Computed values

Compound & Space group & Case & Method & Remark & CBM depth below vacuum [eV] \\
\hline
BaAlSnH & - & (11-20) film, about 11 Å thick (on the ordered crystal's own axes), with I for the outermost H & mTASK & - & 3.03 \\
ordered GaTe0.5Se0.5 & P63mc & two-dimensional crystal, 1 layer & LDA & doubtful & 4.56 \\
NaAg2Cl3 & I4/mmm & (100) surface, 7.8 Å film & PBEsol & - & 3.67 \\
InGa2Te2Se & Cm & two-dimensional crystal, 2 layers & TASK & - & 3.13 \\
Cs2RbGaF6 (cesium rubidium gallium fluoride) & Fm-3m & (110) slab, 12.9 Å film & r2SCAN+rVV10+SOC & - & 1.21 \\
LiSnAs (lithium tin arsenide) & R-3m & (10-11) slab, 7.2 Å film & PBEsol & - & 3.35 \\
TlHF2 & I4/mcm & (100) slab, 5.9 Å film & r2SCAN & - & 2.97 \\
Hf2ZrS4Se2 & - & sheet & r2SCAN+rVV10 & - & 5.10 \\
In4GaAs3Sb2 & Cm & (010) slab, 6.6 Å film & SOGGA & - & 4.46 \\
BaRhTeO6 & P312 & (11-20) slab, 5.2 Å film & HISS & doubtful: this k-mesh is coarse for a metal & 4.48 \\
SrMg2As2 & P-3m1 & (11-20) surface, 13.2 Å film & HISS & - & 2.61 \\
HfTi2SiC4 & P3m1 & (11-20) slab, 6.7 Å film & HISS & - & 2.69 \\